DFT results

formula; space group; method; result
GeNiSi; Pnma; r2SCAN; "crystal density 6.276 g/cc; mean nearest-neighbour distance 2.332 Å; unit cell dimension a 6.215 Å; lattice constant b 4.350 Å; unit cell dimension c 6.241 Å; mean distance d_avg of the 10 nearest atoms from the Ni site 2.703 Å"
Mg2AlVO6; R3; PBEsol; "crystal density 3.844 g/cc; mean nearest-neighbour distance 1.856 Å; unit cell dimension a 4.936 Å; unit cell dimension c 13.66 Å; mean distance d_avg of the 3 nearest atoms from the Al site 1.834 Å"